DFT results

Q: What does r²SCAN+rVV10 give for Am2TlCl6 (P-31m)?
A: The NN Am–Cl separation is 2.79 Å and the NN Tl–Cl separation is 3.16 Å.

Q: What does DFT-r2SCAN give for SnPd2Sr (Pnma)?
A: The (ρλ)_max (worst transport axis) is 30.3 ×10⁻¹⁶ Ω m².

Task: estimate the DFT-r2SCAN result for ScAgSrSe3 (C2/m).
Answer: NN Ag–Se separation 2.61 Å, NN Sc–Se separation 2.74 Å and NN Sr–Se separation 3.05 Å

Q: What does DFT-r2SCAN give for Mn3Pd12Cu (P4/mmm)?
A: The max. atomic-sphere spin moment ms is 4.19 Bohr magnetons.

Task: estimate the DFT-HSE06 result for Li2CsF3 (Cmcm).
Answer: theoretical bandgap energy 8.8 eV

Q: What does r²SCAN+rVV10 give for La2SrAs3 (P-3m1)?
A: The average Bader charge of Sr is 1.43 e, the average Bader charge of La is 1.66 e and the average Bader charge of As is -1.58 e.

Q: What does r²SCAN+rVV10 give for C8H6Cl2Cu2N4 (P2_1/c)?
A: The average Bader volume per Cu atom is 13.7 Å³, the average Bader volume per C atom is 9.7 Å³, the average Bader volume per N atom is 11.7 Å³, the average Bader volume per H atom is 6.2 Å³ and the average Bader volume per Cl atom is 30.2 Å³.

Q: What does DFT-HSE06 give for Sr6TeSe2S3 (C2/m)?
A: The theoretical bandgap energy is 2.7 eV.

Task: estimate the DFT-r2SCAN result for Sr4Nb3O14P (P1).
Answer: average Bader volume per Sr atom 16.8 Å³, average Bader volume per Nb atom 9.2 Å³, average Bader volume per P atom 2.8 Å³ and average Bader volume per O atom 14.5 Å³

Q: What does DFT-r2SCAN give for ZnMo2Hf3 (Cmmm) (remark: metallic, and in good metals electrons carry most of the heat)?
A: The Pugh's ductility index (B/G) is 2.49, the longitudinal speed of sound is 4.28 km s⁻¹, the vt is 2.19 km s⁻¹, the average acoustic velocity is 2.45 km s⁻¹, the θD is 278 K and the κph,min is 0.70 W/m-K.

Q: What does DFT-r2SCAN give for Rh5Sc2Si (Pbam)?
A: The (ρλ)_max (worst transport axis) is 25.2 ×10⁻¹⁶ Ω m².

Task: estimate the r²SCAN+rVV10 result for K2AuBr7 (I4/mmm).
Answer: NN Au–Br separation 2.46 Å, Br–Br nearest-neighbor distance 2.55 Å and NN K–Br separation 3.95 Å

Q: What does r²SCAN+U give for WMgLa2O6 (P-1)?
A: The La-site Vzz is -12.5 ×10²¹ V/m², the ηQ(La) is 0.83, the magnitude of the La quadrupole coupling constant is 62.1 MHz, the highest La NQR frequency is 12.3 MHz, the Mg-site Vzz is 0.71 ×10²¹ V/m² and the ηQ(Mg) is 0.63.

Q: What does DFT-r2SCAN give for Zn2Cu2LaCa2Si4 (Immm)?
A: The real permittivity ε′ at 633 nm is 6.4 and the dielectric loss factor ε″ at 633 nm wavelength is 12.

Task: estimate the DFT-r2SCAN result for PdRh5Sc6 (Immm).
Answer: unscreened intraband plasma energy 4.55 eV, minimum Drude plasma frequency over polarization directions 3.79 eV, ħω of the lowest plasmon 10.92 eV, quasi-static Q_LSPR (−ε1/ε2) at 633 nm 0.50, total solar absorptance of an opaque surface 41 % and visible light transmittance of a 10 nm film 47 %

Task: estimate the r²SCAN+U result for CrW3(PO4)6 (P1).
Answer: electron density-of-states effective mass 3.9 mₑ, effective conduction band density of states (300 K) 2e+20 per cm³, energy difference from the first conduction band to the next with the same spin 0.07 eV, E_CBM(opposite spin) − E_CBM 0.50 eV, mh* 17 mₑ and effective hole mass for density of states calculations 6.1 mₑ